SiH4 adsorbed on fluorinated α-Al2O3(1-102) with 8.2 terminal F and 8.2 bridging F per nm², molecular adsorption, coverage 0.82 nm⁻² / r²SCAN+rVV10 (remark: the surface is metastable, as it has a lower form) / shortest nonbonded distance from adsorbate Si to surface F 3.13 Å / largest change in Si-H bond length on adsorption 0.002 Å